Computed values

Formula  Space group  System  Theory  Result
Co2Fe3Ni  #10  -  GGA-PBE  lattice parameter a 6.253 angstrom; b-axis length 2.830 angstrom; c 8.061 angstrom; theoretical density 8.291 g cm⁻³; mean nearest-neighbour (NN) spacing 2.444 angstrom; ∠(a, c) of the conventional cell 104.9 degrees
Si5Sn3  #215  -  GGA-PBEsol  lattice parameter a 5.849 angstrom; theoretical density 4.121 g cm⁻³; mean nearest-neighbour (NN) spacing 2.468 angstrom
Al2AsSb  #115  -  PBE+D4  hole effective mass (harmonic mean over directions) 0.197 m0; G_Hill 35.14 GPa; E_Hill 88.74 GPa; elastic stiffness constant C11 116.4 GPa; elastic stiffness constant C12 24.52 GPa
L12 LaPd3  #221  (001) in-plane biaxial strain of -3%, no out-of-plane cell relaxation  GGA-PBEsol  mean nearest-neighbour (NN) spacing 2.847 angstrom; min. La–1NN distance 2.847 angstrom; maximum first-shell La–neighbour separation r_max 2.891 angstrom